DFT results

[MACE-MPA-0 (machine-learned potential)] Pb2SnTiO6 (P4mm): frequency of the lowest Γ-point optical mode (negative values denote imaginary frequencies) = 26.07 cm⁻¹
[PBE+D3] hexagonal BaCl2: frequency of the lowest Γ-point optical mode (negative values denote imaginary frequencies) = 37.65 cm⁻¹
[PBE+D3(BJ)] HfSSe (C2/m), +1.5% shear strain between [010] and [001]: frequency of the lowest Γ-point optical mode (negative values denote imaginary frequencies) = 54.97 cm⁻¹
[GGA-PBEsol] TlSe-type TlInSe2: frequency of the lowest Γ-point optical mode (negative values denote imaginary frequencies) = 18.10 cm⁻¹
[GGA-PBE] W2Mo (P-3m1), +3% biaxial strain in the (0001) plane: frequency of the lowest Γ-point optical mode (negative values denote imaginary frequencies) = 141.1 cm⁻¹
[SevenNet-l3i5 (machine-learned potential)] YSc6GaN8 (Pm): frequency of the lowest Γ-point optical mode (negative values denote imaginary frequencies) = 50.14 cm⁻¹
[MACE-MPA-0 (machine-learned potential)] Mn3HgSeSTe2 (P3m1): frequency of the lowest Γ-point optical mode (negative values denote imaginary frequencies) = 23.96 cm⁻¹
[MEAM (force field)] PdNi (C2/m): frequency of the lowest Γ-point optical mode (negative values denote imaginary frequencies) = 82.13 cm⁻¹
[CHGNet 0.3.0 (machine-learned potential)] Sr2NbSnO6 (P4/mmm): frequency of the lowest Γ-point optical mode (negative values denote imaginary frequencies) = -95.03 cm⁻¹
[Tersoff (force field)] zinc-blende SiGe, +0.5% biaxial strain in the (001) plane: frequency of the lowest Γ-point optical mode (negative values denote imaginary frequencies) = 441.7 cm⁻¹
[GGA-PBEsol] InAlP2 (P3m1): frequency of the lowest Γ-point optical mode (negative values denote imaginary frequencies) = 72.74 cm⁻¹, mean electronic dielectric constant ε∞ = 9.404
[r2SCAN meta-GGA] MgGeN2 (P3m1), -1.5% uniaxial strain along [0001]: frequency of the lowest Γ-point optical mode (negative values denote imaginary frequencies) = 168.6 cm⁻¹